When LaPd2In in P63/mmc, no. 194 is calculated with r²SCAN, the bulk modulus B0 is 88 GPa.
When MoB3P5 in P3m1 is calculated with r²SCAN, the bulk modulus B0 is 163 GPa.
When barium manganese carbonate in R-3c, no. 167 is calculated with r²SCAN, the bulk modulus B0 is 74 GPa.
When Pd2AuZn in P4/mmm is calculated with r²SCAN, the bulk modulus B0 is 163 GPa.
We ran r²SCAN on CsCl-type ruthenium monosilicide and found that its bulk modulus B0 is 281 GPa.
When SrCo2BeSi in I4mm, no. 107 is calculated with r²SCAN, the bulk modulus B0 is 73 GPa.
We ran r²SCAN on Ti2MnSi6 in C222 and found that its bulk modulus B0 is 136 GPa.
When Lu3RhPd2Sn3 in P-62m is calculated with r²SCAN, the bulk modulus B0 is 113 GPa.